{"formula": "amorphous SiO2 with 4.1 OH per nm²", "case": "reaction [C2H2N3]* + Ru(EtCp)2 → EtCp* + [C2H2N3]Ru(EtCp) (Ru(EtCp)2 = bis(ethylcyclopentadienyl)ruthenium) at a full inhibitor layer of 1,2,4-triazole (bound by triazole + OH* → C2H2N3* + H2O; 3.4 per nm²), less one molecule per cell,, 1.45 nm² cell", "xc": "r2SCAN+rVV10", "remark": "not checked against measurements; one patch of a glass that a learned potential made; the by-product is still bonded; the slab has a lower form", "E_rxn (isolated reactants to intermediate, byproduct retained) [eV]": 1.31}
{"formula": "indium phosphide", "sg": "F-43m, no. 216", "case": "ordered alloy formed by replacing 1 out of every 4 In atoms with Ga, neutral In3GaP4 cell of symmetry P-43m, in shear on (111) along [11-2], other stresses relaxed", "xc": "GGA-PBEsol", "remark": "not checked against measurements; earlier instabilities weren't tested", "theoretical shear strength at the first true-stress peak [GPa]": 4.36, "γ_eng at τ_peak [%]": 31.5, "Δτ_ideal/τ_ideal(pure host) [%]": 9.5}
{"formula": "free-standing wz-ZnO(0001) (bulk space group P6_3mc, thickness of 4 cation layers)", "case": "2×2 cell, with 2 × (F⁻ added on the positive face and H⁺ added on the negative face) per 36 Å² cell", "xc": "one-shot HSE06 on r2SCAN+rVV10 orbitals and geometries", "remark": "this method missed its lab check; sensitive to the arrangement of H; the k-mesh can miss a band edge", "bulk-based ionization potential (IP) of the positive polar face [eV]": 7.89, "depth of the bulk valence band maximum below the vacuum level of the negative polar face [eV]": 6.02}
{"formula": "iodine loss from adsorbed TiI4 (TiI4* → TiI3* + I*) on the Si/Ti-terminated C54-TiSi2(131) slab with bulk axes a < b < c", "xc": "harmonic transition-state theory on optB88-vdW//rev-vdW-DF2", "remark": "the same calculation in rev-vdW-DF2 missed its lab check on barriers; the saddle has no imaginary mode on a rigid slab; it probably has a faster way to split", "lg(k_fwd/s⁻¹) at 200 °C": 12.5, "lg(k_fwd/s⁻¹) at 300 °C": 12.5, "lg(k_fwd/s⁻¹) at 400 °C": 12.5, "log10 k_b (s⁻¹ per site, unit coverages) at 300 °C": 6.5, "log10 of the reactive sticking probability at 300 °C": 0.0}